## alpha-quartz silica, cadmium-on-silicon substitution (Cd$_{\mathrm{Si}}$), net charge +2, spin quantum number 2, approx. C2 local symmetry
HSE results
remark: a lower, rearranged state exists; the ground state is unsure
net spin magnetization summed over all Cd sites: 0.01 electrons
net spin magnetization summed over all O sites: 4.04 electrons
net spin magnetization summed over all Si sites: -0.06 electrons

## B1 magnesium oxide, cadmium-on-magnesium substitution (Cd$_{\mathrm{Mg}}$), charge +1, spin 1/2, about D2h symmetry
PBEsol on HSE06 geometries results
net spin magnetization summed over all Cd sites: 0.12 electrons
net spin magnetization summed over all Mg sites: 0.00 electrons
net spin magnetization summed over all O sites: 0.88 electrons